At the DFT (r2SCAN) level, Sn2ZnSr3 (space group Pnma, no. 62) shows an E_form of -0.65 eV/atom.
According to DFT (r2SCAN), Cu2V6O15 (space group P-1) has an E_form of -2.29 eV/atom.
According to DFT (r2SCAN), Al8Mn4Nd (space group I4/mmm, no. 139) has an E_form of -0.35 eV/atom.
According to rev-vdW-DF2, YIn2Te4 (space group R-3m) has an E_form of -0.63 eV/atom.
At the DFT (r2SCAN) level, C40 NbGe2 shows an E_form of -0.33 eV/atom. In experiments on it, the formation enthalpy is -87.1 kJ/mol (hexagonal, 298 K, derived from disproportionation temperature and thermodynamic data).
At the r²SCAN0 level, CaSr26O27 (space group Fm-3m, no. 225) shows an E_form of -2.96 eV/atom.
At the DFT (r2SCAN) level, Nb3Gd12SbO28 (space group C2/m, no. 12) shows an E_form of -3.47 eV/atom.
At the DFT (r2SCAN) level, monoclinic Al2SrO4 shows an E_form of -3.34 eV/atom. In experiments on it, the formation enthalpy is -2338.9 kJ/mol (298 K).
According to r²SCAN+rVV10, Al2Sr2SiO7 (space group P21, no. 4) has an E_form of -3.37 eV/atom. Experimentally, Al2Sr2SiO7 (P-421m) has a formation enthalpy of -941.83 kcal/mol, or -3.4035 eV/atom (298 K).
At the DFT (r2SCAN) level, AgCd3 (space group P-6m2) shows an E_form of -0.03 eV/atom. In experiments on AgCd3 (P63/mmc), the formation enthalpy is -20 kJ/mol (298 K).
According to r²SCAN+U, Ni5O6 (space group C2/m, no. 12) has an E_form of -1.08 eV/atom.
At the r²SCAN+rVV10 level, CoPS (space group P213, no. 198) shows an E_form of -0.63 eV/atom.
At the OFR2 level, SrPr4Sn15 (space group P4/mmm) shows an E_form of -0.50 eV/atom.
At the DFT (r2SCAN) level, Hf2K2O5 (space group Pnna, no. 52) shows an E_form of -3.12 eV/atom.
At the DFT (r2SCAN) level, AlZnRb2F7 (space group Imma, no. 74) shows an E_form of -3.25 eV/atom.
At the DFT (r2SCAN) level, pyrite-type CdS2 (space group Pa-3, no. 205) shows an E_form of -0.49 eV/atom.
According to DFT (r2SCAN), Pd11La28Ge (space group Cm, no. 8) has an E_form of -0.54 eV/atom.
At the r²SCAN+rVV10 level, HgCu2GeTeS3 (space group Cm, no. 8) shows an E_form of -0.29 eV/atom.
According to r²SCAN+rVV10, Cr2TiO8 (space group C2/m) has an E_form of -2.17 eV/atom.
According to DFT (r2SCAN), Ga3Pt2 (space group P-3m1, no. 164) has an E_form of -0.64 eV/atom.
At the DFT (r2SCAN) level, LaCo4B (space group P6/mmm) shows an E_form of -0.10 eV/atom.
According to r²SCAN+rVV10, Bi4GeTe7 (space group P-3m1, no. 164) has an E_form of -0.23 eV/atom. Measurements on it find a formation enthalpy of -231.7 kJ/mol (298 K, EMF).
At the r²SCAN+rVV10 level, Ca6GaN5 (space group P63/mcm) shows an E_form of -1.02 eV/atom.
According to DFT (r2SCAN), IrCo (space group P-6m2, no. 187) (no spin) has an E_form of 0.26 eV/atom.
At the DFT (r2SCAN) level, Pd5Mo3 (space group Pmm2, no. 25) shows an E_form of 0.00 eV/atom.
At the DFT (r2SCAN) level, dhcp La (space group P63/mmc, no. 194) (no spin) shows an E_form of 0.00 eV/atom.
At the DFT (r2SCAN) level, Nb3P (space group I-4, no. 82) shows an E_form of -0.70 eV/atom.
At the DFT (r2SCAN) level, Sc2Al (space group P63/mmc) shows an E_form of -0.38 eV/atom.
At the r²SCANh level, Be8Cd15SrO24 (space group P1, no. 1) shows an E_form of -1.82 eV/atom.
According to r²SCAN+rVV10, SnGaPt (space group P4/nmm, no. 129) has an E_form of -0.52 eV/atom.
At the DFT (r2SCAN) level, Zr2FeSi2 (space group C2/m) shows an E_form of -0.80 eV/atom.
According to DFT (r2SCAN), Al6ZnPt4Ca3 (space group Immm, no. 71) has an E_form of -0.91 eV/atom.